Calculated properties

compound & case & theory & remark & fraction of sites for which q = +2 is the stable charge state [%] & fraction of sites for which q = 0 is the stable charge state [%] \\
\hline
V_O in amorphous In-Si-O (In:Si = 14:1 at. ratio) & electron chemical potential at the CBM, 19 sampled sites that can bind excess electrons & HSE06 (relaxed in HSE06) & a learned potential made the glass; not checked against measurements & 95 & 5 \\